formula & symmetry & method & remark & result \\
\hline
Co$_3$Cu$_2$Pr & #191 & DFT (r2SCAN) & 4f moments left out & largest atomic magnetic moment 1.75 Bohr magnetons; saturation magnetization 0.00 T; abs(P(E$_{F}$)) 0.00 %; energy change from FM to the most stable non-FM ordering -34 meV per magnetic atom \\
Ga$_{4}$Bi$_{3}$As & P$\bar{4}$3m & r2SCAN+rVV10 & - & modulus of rigidity (G) 27 GPa; Young's modulus E 69 GPa \\